Computed values

| Compound | Space group | System | Functional | Result |
|---|---|---|---|---|
| Ba2LaAlTe5 | Cmc21 | (010) surface, ending in Te over Te, from the bulk band edges | r2SCAN+rVV10 | conduction band minimum below the vacuum level 4.53 eV |
| Ba$_2$Bi$_2$O$_5$ (barium bismuth oxide) | No. 14 | $\mathrm{H_{i}}$ center | DD-RSH-CAM | transition level ε(+1/−1) measured from the VBM 3.09 eV; transition level ε(+1/−1) measured down from the CBM 0.73 eV |
| FeNi$_5$ intermetallic | No. 65 | (010) face, 2 Ni termination above FeNi | DFT (r2SCAN) | mean in-plane tensile surface stress 1.7 N/m |
| In$_3$AlSb$_4$ (indium aluminum antimonide) | No. 215 | $\mathrm{Si_{Al}}$ center, in the growth that favours it most | r2SCAN+rVV10 with HSE06 band edges | defect formation energy E^f for a mid-gap Fermi level 0.73 eV |